DFT results

## rhombohedral Pd₃S₂(10-11) surface (R32, rhombohedral), film thickness 13.1 Å
r2SCAN results
mean nearest-neighbour (NN) spacing: 2.401 Å
separation of the film's two opposite outermost atomic planes: 10.95 Å
shortest nearest-neighbor distance: 2.361 Å

## SnGeSSe3 (P21/m), sheet, 2 layers
HSE06+D3 results
mean nearest-neighbour (NN) spacing: 2.526 Å
geometric thickness (center to center of the outermost atoms): 9.606 Å
average interlayer distance d: 6.342 Å